First-principles data

Crystal; Symmetry; Case; Functional; Remark; Result
freestanding (201)-oriented antipolar Pbca Hf0.5Zr0.5O2 thin film with a thickness of 12 cation layers; -; Miller indices referred to a 10.0 × 5.2 × 5.1 Å cell, alternating Hf and Zr planes, clean surface; r2SCAN on r2SCAN+rVV10 geometries; not checked against measurements; "surface energy (mean of both faces) 1.62 J/m²; energy relative to the bulk monoclinic (P21/c) phase 355.7 meV per cation; energy of the crystal that it was cut from relative to the bulk monoclinic (P21/c) phase 40.9 meV per cation; magnitude of the difference between its faces' vacuum levels 0.00 eV"
added Ir atom in a-GeO2; -; charge state q = 0, lowest-energy site per supercell, averaged over supercells; DD-PBE0 on r2SCAN geometries; "not checked against measurements; a learned potential made the glass"; solution energy (against a free Ir atom) -2.85 eV
reaction Ni(iPr-amd)2* + H* → Ni(iPr-amd)* + HiPr-amd* on Ni/Si-terminated NiSi(010) (axes b < a < c); -; HiPr-amd: N,N'-diisopropylacetamidine, iPr-amd: N,N'-diisopropylacetamidinate; r2SCAN+rVV10//rev-vdW-DF2; "the same calculation in rev-vdW-DF2 missed its lab check; the surface itself rearranges; the barrier may be far too high, as the path may not begin at the reactant's lowest pose; only an estimate, as no saddle converged"; activation barrier from the separately adsorbed reactants 1.40 eV
zirconium disilicide; Cmcm; Rh interstitial defect (Rh(i)); PBEsol on r2SCAN geometries; not checked against measurements; solution energy (against bulk Rh) -1.14 eV
aluminium; Fm-3m; Br(i) migration; r2SCAN + harmonic transition-state theory; "not checked against measurements; the small cell strains the interstitial, raising its energy; the small cell strains the saddle, raising its energy; the barrier differs much at the rougher settings that chose the path; most of the impurity would be trapped at vacancies, so a measured diffusivity would be lower"; "log10 of the diffusivity in m²/s (100 °C) -11.2; log10 of the diffusivity in m²/s (400 °C) -9.0; log10 of the diffusivity in m²/s (800 °C) -7.9; activation energy of diffusion (Arrhenius slope at 400 °C) 0.36 eV; log10 of the diffusion prefactor D0 in m²/s (400 °C) -6.2"
underdense amorphous InGaZnO4 of density 5.53 g/cm³; -; random O atom, defect-free; LAK with a full core hole on r2SCAN geometries; "such values missed their lab check; a learned potential made the glass"; "centroid of the O K-edge absorption (over 528 to 548 eV, with 1 eV broadening, calibrated to ZnO's measured peak, mean over the 4 sites where it's bonded to 4 In) 538.36 eV; centroid of the O K-edge absorption (over 528 to 548 eV, with 1 eV broadening, calibrated to ZnO's measured peak, mean over the 6 sites where it's bonded to 1 In and 2 Ga) 538.67 eV; centroid of the O K-edge absorption (over 528 to 548 eV, with 1 eV broadening, calibrated to ZnO's measured peak, mean over the 10 sites where it's bonded to 1 In, 1 Ga and 1 Zn) 538.49 eV; centroid of the O K-edge absorption (over 528 to 548 eV, with 1 eV broadening, calibrated to ZnO's measured peak, mean over the 4 sites where it's bonded to 1 In, 1 Ga and 2 Zn) 538.63 eV"
HfF4·(CH3)2NNH2 adduct preceding gas-phase protolysis to Hf(CH3N(CH3)NH)F3 and HF; -; singlet state; PBE0-D3(BJ)//ωB97X-D3(BJ); not checked against measurements; enthalpy at 298 K relative to the separated reactants -106.8 kJ/mol
gas-phase dissociation Ti(NMe2)3(OSiH3)⁻ → Ti(NMe2)3 + SiH3O⁻; -; -; ωB97M-V//ωB97X-D3(BJ); not checked against measurements; dissociation energy at 0 K 2.72 eV